Simulation summary

PBEsol ΔSCF on r²SCAN+rVV10 geometries run on OH-terminated α-cristobalite SiO2(101) bearing 4.9 single Si–OH groups per square nanometer, O atom (in C4H9AlO; bonded to C and Al; accepting an H bond from O) of the adsorbed product of the step O-AlMe(OiPr)* + H → O-Al(OiPr)(CH2)* + H2 (earlier: AlMe2(OiPr) monomer binds at O-H and loses Me as CH4), coverage 0.61 per nm² (remark: its lab check passed, but had no case like this; the product may have lower forms) finished: O 1s core-level binding energy (CLBE, from the surface's pre-adsorption vacuum level, aligned to one measured peak) = 536.91 eV, O 1s binding energy shift relative to the substrate peak = -1.03 eV
HSE06 ΔSCF on r²SCAN+rVV10 geometries run on surface-hydroxylated (0001) α-Al2O3 (areal density of bridging OH = 15.3 nm⁻²), surface O atom (bonded to 2 Al, and to Al of the adsorbate; accepting an H bond from O; level with the adsorbate-free surface's top heavy atom) beside the adsorbed product of the step O-H* + AlMe3 → O-AlMe2* + CH4, coverage 0.73 per nm² (remark: its lab check passed, but had no case like this; the product may have lower forms) finished: O 1s core-level binding energy (CLBE, from the surface's pre-adsorption vacuum level, aligned to one measured peak) = 533.71 eV, O 1s binding energy shift relative to the substrate peak = -0.45 eV
PBEsol ΔSCF on r²SCAN+rVV10 geometries run on bare a-InGaZnO4, surface O atom (bonded to Ga, and to C of the adsorbate; 0.2 Å below the adsorbate-free surface's top heavy atom) beside intact adsorbed CF2, coverage 0.86 per nm² (remark: its lab check passed, but had no case like this; one small patch, and a learned potential made the glass; at best metastable, as a reacted form is lower; a bond of the surface opens) finished: O 1s core-level binding energy (CLBE, from the surface's pre-adsorption vacuum level, aligned to one measured peak) = 537.43 eV, O 1s binding energy shift relative to the substrate peak = 1.34 eV
HSE06 ΔSCF on r²SCAN+rVV10 geometries run on hydroxylated (-111) face of monoclinic-phase HfO2 bearing 2.3 terminal and 2.3 bridging OH groups per square nanometer, surface O atom (bonded to H and Hf, and to Ta of the adsorbate; 0.1 Å above the adsorbate-free surface's top heavy atom) beside intact adsorbed Ta(NMe2)5, coverage 0.76 per nm² (remark: its lab check passed, but had no case like this; at best metastable, as a reacted form is lower) finished: O 1s core-level binding energy (CLBE, from the surface's pre-adsorption vacuum level, aligned to one measured peak) = 535.91 eV, O 1s binding energy shift relative to the substrate peak = 0.71 eV